{"compound": "MoS2", "space_group": "P63/mmc", "system": "2H polytype, in shear on (0001) along [1-100], other stresses relaxed", "method": "r2SCAN+rVV10", "remark": "this method missed its lab check", "ideal shear strength (first peak of the true stress) [GPa]": 0.57, "ratio of the ideal strength to the shear modulus": 0.037}
{"compound": "hafnium disilicide", "space_group": "No. 63", "system": "C49, cell axes c < a < b, shear loading in the (010)[001] system with the other stress components held at zero", "method": "RPBE", "remark": "the same calculation in r2SCAN missed its lab check", "ideal shear strength (first peak of the true stress) [GPa]": 13.4}
{"compound": "titanium aluminide", "space_group": "No. 123", "system": "CuAu-type (L1₀), relaxed shear in the (111)[11-2] slip system", "method": "r2SCAN", "remark": "this method missed its lab check; run without spin, though a magnetic state lies lower at the highest stress; in r2SCAN an instability sets in before the peak", "ideal shear strength (first peak of the true stress) [GPa]": 5.85, "ratio of the ideal strength to the shear modulus": 0.100}
{"compound": "diplatinum silicide", "space_group": "No. 139", "system": "fully relaxed (010)[100] shear deformation", "method": "PBEsol", "remark": "the same calculation in r2SCAN missed its lab check; the crystal gives way abruptly", "ideal shear strength (first peak of the true stress) [GPa]": 6.49}
{"compound": "AlAs", "space_group": "F-43m", "system": "in shear on (110) along [001], other stresses relaxed", "method": "PBEsol", "remark": "the same calculation in r2SCAN missed its lab check; the crystal gives way abruptly", "ideal shear strength (first peak of the true stress) [GPa]": 13.1}
{"compound": "scandium nitride", "space_group": "No. 225", "system": "fully relaxed (001)[110] shear deformation", "method": "PBEsol", "remark": "the same calculation in r2SCAN missed its lab check; in r2SCAN an instability sets in before the peak", "ideal shear strength (first peak of the true stress) [GPa]": 28.9}
{"compound": "aluminum nitride", "space_group": "No. 186", "system": "ordered Y-for-Al substitution (1 per 4 Al sites), wurtzite, charge-neutral Al₃YN₄ cell, space group P3m1, Y occupying entire (0001) planes, (10-10)[-12-10] shear with all other stress components relaxed", "method": "PBEsol", "remark": "not checked against measurements; the cell distorts with no load, and only one orientation of that was followed; a plane has slipped, so the cell is no longer wurtzite; earlier instabilities weren't tested", "ideal shear strength (first peak of the true stress) [GPa]": 12.9, "engineering shear strain at the peak stress [%]": 21, "change in the ideal shear strength from the pure host's [%]": -22.9}
{"compound": "indium arsenide", "space_group": "No. 216", "system": "relaxed (111)[11-2] shear, constant hydrostatic P = 8 GPa, stress and strain measured from the pressurized state", "method": "PBEsol", "remark": "not checked against measurements", "ideal shear strength (first peak of the true stress) [GPa]": 1.90, "engineering shear strain at the peak stress [%]": 21}
{"compound": "scandium trialuminide", "space_group": "No. 221", "system": "L1₂, sheared along [110] on (001), normal and other shear stresses relaxed", "method": "PBEsol", "remark": "the same calculation in r2SCAN missed its lab check; in r2SCAN an instability sets in before the peak", "ideal shear strength (first peak of the true stress) [GPa]": 12.1}
{"compound": "vanadium disilicide", "space_group": "No. 180", "system": "C40 structure, (0001)[-12-10] shear, all other stress components relaxed", "method": "RPBE", "remark": "the same calculation in r2SCAN missed its lab check", "ideal shear strength (first peak of the true stress) [GPa]": 21.2}
{"compound": "lithium fluoride", "space_group": "No. 225", "system": "fully relaxed (110)[1-10] shear deformation", "method": "HSE06 on r2SCAN geometries", "remark": "the same calculation in r2SCAN missed its lab check; in r2SCAN an instability sets in before the peak", "ideal shear strength (estimated at r2SCAN's peak strain) [GPa]": 5.48}
{"compound": "molybdenum disilicide", "space_group": "No. 180", "system": "C40 structure, (0001)[-12-10] shear, all other stress components relaxed", "method": "RPBE", "remark": "the same calculation in r2SCAN missed its lab check; treated as a metal, though r2SCAN gives it a small gap", "ideal shear strength (first peak of the true stress) [GPa]": 23.2}
{"compound": "hafnium carbide", "space_group": "No. 225", "system": "fully relaxed (111)[11-2] shear deformation", "method": "RPBE", "remark": "the same calculation in r2SCAN missed its lab check; in r2SCAN an instability sets in before the peak", "ideal shear strength (first peak of the true stress) [GPa]": 49.5}
{"compound": "iron monoaluminide", "space_group": "No. 221", "system": "fully relaxed (112)[-1-11] shear deformation", "method": "PBEsol", "remark": "the same calculation in r2SCAN missed its lab check; in r2SCAN an instability sets in before the peak", "ideal shear strength (first peak of the true stress) [GPa]": 12.7}
{"compound": "indium", "space_group": "No. 139", "system": "bct, (011)[11-1] shear, other stress components relaxed", "method": "RPBE", "remark": "the same calculation in r2SCAN missed its lab check; in r2SCAN the structure is unstable, or nearly so, even before it's strained; so low a stress is rough, and there may be a later peak; the functionals may not fail in the same way; earlier instabilities weren't tested", "ideal shear strength (first peak of the true stress) [GPa]": 0.46}